1. Nb₂O₅ (niobium oxide) (space group Pmma, #51), +2% biaxial strain in the (001) plane, other dimensions held: PBEsol hole conductivity effective mass (directional harmonic mean) 1.822 m_0, strain energy per atom 14.04 meV per atom, half-trace of the in-plane stress tensor (compression negative) 9.154 GPa
2. CS₂ (space group P4₂/mnm, #136), at 6 GPa: HLE16 (remark: doubtful) hole conductivity effective mass (directional harmonic mean) 0.840 m_0